Computed values

Co(CO)2 adsorbed on Co/Si-terminated CoSi2(110) / rev-vdW-DF2 (remark: some starts fell apart, so it may be short-lived) / shortest bond from adsorbate Co to surface Si: 2.21 Å / shortest bond from adsorbate Co to surface Co: 2.47 Å / Co-C bond length within the adsorbate: 1.77 Å / C-O bond length within the adsorbate: 1.16 Å
CoCp(CO) adsorbed on Co/Si-terminated CoSi(100) / rev-vdW-DF2 (remark: some starts fell apart, so it may be short-lived) / shortest bond from adsorbate Co to surface Si: 2.20 Å / shortest bond from adsorbate Co to surface Co: 2.51 Å / shortest bond from adsorbate C to surface Co: 1.84 Å / longest Co-C bond length within the adsorbate: 2.13 Å / longest C-C bond length within the adsorbate: 1.45 Å / C-O bond length within the adsorbate: 1.19 Å